Calculated properties

| formula | symmetry | functional | magnetic moment [μB per atom] |
|---|---|---|---|
| KSnAs | #186 | r²SCAN | 0.00 |